formula & functional & remark & E$_{th}$ (thermochemical, 0 K) [eV] \\
\hline
gas-phase ion-pair formation e⁻ + SiH(OMe) → Si(OMe)⁺ + H⁻ + e⁻ & r²SCAN-D4//ωB97X-D3(BJ) & not checked against measurements & 8.73 \\